First-principles data

With DFT-r2SCAN, we obtain for CuHf4Ru in F-43m a largest atomic magnetic moment of 0.08 μB, a volume magnetization μ0M of 0.04 T and an absolute spin polarisation at the Fermi level of 9 %.
With DFT-r2SCAN, we obtain for Eu5S12Zr3 in P-62m (remark: the magnetic order is undecided) a largest atomic magnetic moment of 6.62 μB, a volume magnetization μ0M of 0.83 T, an absolute spin polarisation at the Fermi level of 100 % and a FM stabilisation energy against the most favourable competing order of 2 meV per magnetic atom.